Compound	Symmetry	Theory	Remark	Energy of formation [eV per atom]
HCdOF	Pnma	r2SCAN meta-GGA	-	-1.7
NbRuGe	P-6m2	DFT-LDA	-	-0.4
CoPtSr2Si2	P-4m2	r²SCAN+rVV10	-	-0.6
GaPdLaSi	R3m	HSE06 hybrid DFT	doubtful: it includes the strain energy of another functional's geometry	-0.9
GaAl3AsBi3	P3m1	r2SCAN meta-GGA	-	-0.1
Al2CuAgTe4	I-42m	GGA-PBEsol	-	-0.3
Mo2W2S7Se	P3m1	DFT-LDA	doubtful: it includes the strain energy of another functional's geometry	-1.0
NbTi5N6	P-3m1	SevenNet-l3i5 (machine-learned potential)	-	-1.6
ordered Na2S0.5Se0.5	R-3m	r2SCAN meta-GGA	-	-1.3
BeCa7	P-6m2	GGA-PBEsol	-	0.3
Mo2TiCN2	I4mm	PET-OMAD-S (machine-learned potential)	-	-0.7
SnCaSeO6	P312	SevenNet-0+D3(BJ) (machine-learned potential)	-	-1.7